| Crystal | Space group | System | Functional | Remark | Result |
|---|---|---|---|---|---|
| ZnWO4 | - | (001) film, about 8 Å thick ({101} on the underlying tetragonal axes), with S for the outermost O | r2SCAN meta-GGA | - | ionization energy 6.92 eV |
| MnCoNi2Al4 | P4/mmm | - | rVV10 | - | volume 12.1 Å³/atom |
| ZrAuZn4 | P6/mmm, No. 191 | point defect Zn_Zr^{×}, cell size N_atoms = 36 | DFT (PBEsol) | - | density of states within about 0.4 eV of the Fermi level 0.350 states/eV per atom |
| AuCu2Zn | P4/mmm, No. 123 | point defect In_Zn, on 1 of 8 sublattice sites | r2SCAN meta-GGA | - | substitution energy 0.41 eV |
| CdZn5SeTe5 | Cm, No. 8 | - | revPBE0 | - | calculated widest gap near the Fermi level 2.577 eV; calculated gap between filled and empty levels 2.577 eV |
| GaGeSe | R-3m | neutral Ga-on-Ge antisite, 24-atom cell, from the pure elements | HSE06+D3(BJ) | doubtful: it includes the strain energy of another functional's geometry | formation energy 0.71 eV |
| ScZn2Ga | P4/mmm, No. 123 | point defect In_Ga, on 1 of 8 sublattice sites | DFT (PBEsol) | - | density of states within about 0.4 eV of the Fermi level 0.549 states/eV per atom |
| Sr2Au2PAs | P-6m2 | (11-20) surface, 4.4 Å film | DFT (PBEsol) | - | electron affinity 2.94 eV |
| Cd2ZnS3 | Pmn21, No. 31 | (010) surface plane, 12.1 Å thin film | HSE03 | - | ionization energy 6.40 eV |
| HfVO4 | Pmmm, No. 47 | - | MACE-MPA-0 (machine-learned potential) | without LO-TO splitting | highest zone-center phonon frequency 807 cm-1 |
| Y5NiAu4 | P4/mmm, No. 123 | - | PET-OMat-S (machine-learned potential) | - | formation energy -0.77 eV/atom |
| KIBr2 | R-3m, No. 166 | (10-10) surface plane, 9.1 Å thin film | HSE06 hybrid DFT | - | calculated smallest direct gap 2.809 eV |
| Ta3In | P4/mmm, No. 123 | (110) surface plane, 9.6 Å thin film | r2SCAN meta-GGA | - | surface energy 2.06 J/m2 |
| TaW5Pt2 | P-4m2 | - | BEEF-vdW | - | density of states within about 0.4 eV of the Fermi level 0.983 states/eV per atom; energy of mixing from W3Pt and Ta3Pt in the Pm-3n structure -1.968 meV/atom |
| Al2BP2As | I-4m2, No. 119 | (100) surface plane, 9.1 Å thin film | r²SCAN+D4+SOC | doubtful: the gap is so narrow that the bands may be crossed or inverted | calculated band gap 0.07 eV |
| ScNi5Al4 | P4/mmm, No. 123 | point defect Ag_Ni (14-fold site), on 1 of 20 sublattice sites | r2SCAN meta-GGA | - | lattice constant a 2.902 Å; lattice constant c 15.05 Å; mean distance from the doped site to its 14 nearest neighbours 2.730 Å; change in volume per atom 1.731 % |